Simulation summary

[r²SCAN] UCs2O4 (Cmmm, #65): average volume per atom = 27.0 Å³ per atom
[EAM (force field)] W3Al (Immm, #71): average volume per atom = 16.5 Å³ per atom
[r²SCAN] MoLa4SbSe2 (P2/m, #10): average volume per atom = 31.0 Å³ per atom
[GAM] NbCrSrBaO6 (F-43m, #216), FM spin arrangement: average volume per atom = 13.2 Å³ per atom